First-principles data

| compound | space group | case | theory | result | lab value |
|---|---|---|---|---|---|
| Pb2InPaS6 | P21/c, #14 | - | PBEsol | total magnetic moment per atom 0.00 μ_B/atom | - |
| CoHf2NbS6 | R-3, #148 | - | r²SCAN | bulk modulus B 63 GPa | - |
| Sc5MoTcC7 | Amm2, #38 | - | r²SCAN | total magnetic moment per atom 0.00 μ_B/atom | - |
| ordered Ga0.5Al0.5N | Pmc21, #26 | - | HSE06 | calculated smallest direct gap 4.42 eV; calculated fundamental gap including spin–orbit effects 4.41 eV | - |
| Li2Ti3Pd2AuIn2Al | I-4m2, #119 | (001) slab | r²SCAN | E_surf 1.68 J/m2 | - |
| Hf2Bi | I4/mmm, #139 | - | r2SCAN+rVV10 | V/N 23.0 A^3/atom | - |
| PdUS2 | P21/c, #14 | - | derived from Berry phases for the Born charges (r2SCAN) | average Born effective charge of Pd -1.30 e | - |
| V3O7 | Pmm2, #25 | - | r2SCAN+U+rVV10 | mass density 3.70 g/cm^3; density of states at the Fermi level 0.06 per eV per atom | V3O7 (C2/c): density = 3.46 g/cm³ (single crystal, macroscopic density) |